Ti2NP (space group R-3m), Se substituting for P, 14.3% Se by PBE (remark: doubtful: the average over energy may be far from the value at the Fermi level itself, and can even change the other way) → D(E) averaged from about 0.4 eV below to about 0.4 eV above EF 0.452 states/eV per atom